{"formula": "MgSn2", "sg": "I41/amd", "xc": "r2SCAN", "net magnetization [μB/atom]": 0.0}